Simulation summary

We ran rev-vdW-DF2//r2SCAN+rVV10 on the ligand transfer F* + SiCl(CH3)3 → Cl* + SiF(CH3)3, which hands Cl to a top Mg atom (originally bonded to 5 F) on (110)-oriented MgF2 surface (in-plane supercell area: 1.58 nm2) (remark: not checked against measurements; the ligand ends on another atom) and found that its reaction energy (from the separated reactants to the separated products) is 0.06 eV and its desorption energy of the gaseous product is 0.51 eV.
When the ligand transfer F* + AlCl(CH3)2 → CH3* + AlFCl(CH3), which hands CH3 to a top Al atom (originally bonded to 2 O and 2 F; already with 1 CH3 in place of as many F) on fluorinated (0001)-oriented alpha-phase Al2O3, fluorine areal density 10.2×10¹⁴ cm⁻² (in-plane supercell area: 1.37 nm2) is calculated with r2SCAN+rVV10 (remark: the saddle may be that of another motion; the starting surface has a lower form), the zero-point correction to the activation barrier (from the adsorbed state) is 0.02 eV and the zero-point correction to the transition-state energy (relative to the separated reactants) is 0.07 eV.
We ran ωB97X-D3(BJ) on the gas-phase oxidative addition of GeH4 to W(CO)5 to form WH(GeH3)(CO)5 (remark: a species has a lower, rearranged form) and found that its Hirshfeld charge on the W in the product is -0.01 e.
When an O atom (bonded to 1 Si at 1.61 Å and 1 Zr at 2.04 Å with an angle of 104°; 4.4 Å from the defect's centre; 0.3 Å into the amorphous SiO2 from the interface) at an O vacancy with 2 Al in place of Zr and Hf beside it (charge -2; 0.8 Å into the orthorhombic Hf0.5Zr0.5O2 from the interface) in a stack of orthorhombic Hf0.5Zr0.5O2(100)/amorphous SiO2 stack is calculated with PBEsol ΔSCF on HSE06 geometries (remark: atoms' shifts narrowly missed their lab check; one small model of the interface; the alloy is an ordered stand-in; includes a wider rearrangement of the stack; atoms move off their sites; includes this model's interface dipole), the core-level O 1s binding-energy shift (relative to the mean line inside the orthorhombic Hf0.5Zr0.5O2 without the defect) is -0.53 eV, the initial-state part of the O 1s shift (relative to the mean line inside the orthorhombic Hf0.5Zr0.5O2 without the defect) is -1.25 eV and the final-state (screening) part of the O 1s shift (relative to the mean line inside the orthorhombic Hf0.5Zr0.5O2 without the defect) is 0.72 eV.
When the recoil ejection of N from the surface of TiN(111), with a full layer of F in the places of the next N (outward normal impulse on the nitrogen atom, bound to the surface via 6 titanium neighbors and recessed 2.45 Å from the highest atom, 0.93 nm² simulation cell at 0 K) is calculated with DFT (r2SCAN) (remark: not checked against measurements), the frozen-atom removal energy (to take neutral N far away with every atom frozen) is 8.38 eV.
We ran HSE06 on r2SCAN geometries on a Ga atom (bonded to 4 O at 1.77 to 1.93 Å) in amorphous gallium zinc oxide with an atomic Ga:Zn ratio of 5:1 (quenched, defect-free, sample ID 3) (remark: such values missed their lab check; a learned potential made the glass) and found that its quadrupole coupling C_Q of ⁷¹Ga is -34.5 MHz.
When Ru(acac)2(CO)2* → Ru(acac)(CO)2* + acac* on Ru(0001) with 23.9 B nm⁻² preadsorbed (1.59 nm² cell, acac: acetylacetonate) is calculated with r2SCAN+rVV10//rev-vdW-DF2 (remark: the same calculation in rev-vdW-DF2 missed its lab check on clean surfaces' barriers; the surface itself rearranges; the search may have missed a lower arrangement of the layer; only an estimate, as no saddle converged), the activation barrier from the adsorbed reactant is 1.98 eV and the energy of the transition state relative to the gas-phase reactant is -0.11 eV.
We ran DFT (r2SCAN) on a Ga atom (bonded to 4 O; 3.91 Å from the defect) at an O vacancy holding one H (charge -1; as H on metal; the missing O was bonded to 4 In; nearest metals In at 2.0 Å, In at 2.1 Å, In at 2.3 Å, In at 2.4 Å and In at 3.8 Å) in amorphous In-Ga oxide (In:Ga = 1:1) (remark: not checked against measurements; a learned potential made the glass; it may ionize in a larger cell; metals trap two of the electrons, and in HSE06 such forms are almost never as stable as charge +1; without the cell's charged background, about 0.2 eV higher per unit of positive charge; with the core hole its sign may differ) and found that its initial-state Ga 1s binding-energy shift (relative to its element's mean in the defect-free film) is -0.43 eV and its initial-state Ga 1s binding-energy shift (relative to the same atom without the defect) is -0.10 eV.
When SiH2(NHtBu)2 adsorbed on Si0.5Ge0.5(100), with OH on each dimer's Si and H on its Ge, on alternate sides of the row (adsorbed without dissociation, 0.41/nm²) is calculated with HSE06-D3//r2SCAN+rVV10 (remark: not checked against measurements; one random arrangement of the alloy), the adsorption energy (negative if bound) is -1.12 eV.
When the reaction SiH3N(C(CH3)(NCH(CH3)2))(CH(CH3)2)* → iPr-amd* + SiH3* on Ni/Si-terminated NiSi(111) (iPr-amd: N,N'-diisopropylacetamidinate) is calculated with r2SCAN+rVV10//rev-vdW-DF2 (remark: the same calculation in rev-vdW-DF2 missed its lab check; a lower, chelated state may have been missed), the activation barrier from the adsorbed reactant is 0.79 eV.
We ran DFT (r2SCAN) on heavily doped SiGe (F-43m) with 3.12% substitution of Si by S ([S] = 7.3×10²⁰ cm⁻³) (long-range-ordered alloy, periodic impurities in the neutral charge state, lattice vectors from r2SCAN before doping, defect point group -43m, SOC off) (remark: not checked against measurements; another form is close in energy, and other methods may prefer it; its carriers are neither clearly free nor bound) and found that its shift of the valence band edge on doping (aligned at the host's cores) is -0.103 eV, its spectral weight kept by the valence band edge is 95 % and its share of the valence band edge on S is 1.9 %.
When an O vacancy with 2 N in place of 2 O beside it near the interface of orthorhombic Hf0.5Zr0.5O2(100) on amorphous Al2O3 (in the amorphous Al2O3, 0.0 Å away from interface 1) is calculated with DFT (r2SCAN) (remark: one site in one model; shallow levels aren't counted; involves a charge at which two N have bonded as N2 or its anion; the defect moves or rebonds away from this site; a nearby site is lower; a lower state of another sort isn't counted; includes a wider rearrangement of the stack; its depth differs with its charge), the stable charge with the Fermi level at the VBM of orthorhombic Hf0.5Zr0.5O2 is 6 e and the stable charge with the Fermi level at the CBM of orthorhombic Hf0.5Zr0.5O2 is -2 e.